Compound, Space group, Method, Debye temperature (elastic) [K]
Al₆PAs₂Sb₃, "P3m1, trigonal", DFT (r2SCAN), 353.8
Hf₃Si₃N₈, "P6̄, hexagonal", DFT (r2SCAN), 378.3